Computed values

PBEsol on HSE06 geometries run on cubic yttrium oxide [Ia-3], defect pair of yttrium-site calcium and yttrium-site zirconium, charge -1, spin 1/2, on the Y site with 6 O at a mean 2.28 Å and the Y site with 6 O at a mean 2.28 Å, about C1 symmetry, nucleus: Ca with 6 O at 2.35 to 2.44 Å, part of the defect, 3.57 Å from the atom with the most spin (remark: the isotropic part lacks core polarization) finished: isotropic ⁴³Ca hyperfine coupling a = -1.20 MHz, axial ⁴³Ca hyperfine coupling b (A∥ = a + 2b) = -0.04 MHz
DD-PBE0 on HSE06 geometries run on alpha-alumina [R-3c], defect pair of aluminum-site calcium and oxygen-site fluorine, charge -1, spin 1/2, about C1 symmetry, nucleus: Ca with 5 O at 2.08 to 2.36 Å and 1 F at 2.09 Å, part of the defect, 3.23 Å from the atom with the most spin (remark: this charge is never the stable one; the isotropic part lacks core polarization) finished: isotropic ⁴³Ca hyperfine coupling a = -46.3 MHz, axial ⁴³Ca hyperfine coupling b (A∥ = a + 2b) = -3.86 MHz
PBEsol on HSE06 geometries run on monoclinic hafnium oxide [P2₁/c], defect pair of hafnium-site calcium and hafnium-site tantalum, charge 0, spin 1/2, about C1 symmetry, nucleus: Ca with 7 O at 2.25 to 2.37 Å, part of the defect, 2.35 Å from the atom with the most spin (remark: this charge is never the stable one; the isotropic part lacks core polarization) finished: isotropic ⁴³Ca hyperfine coupling a = -7.04 MHz, axial ⁴³Ca hyperfine coupling b (A∥ = a + 2b) = -2.49 MHz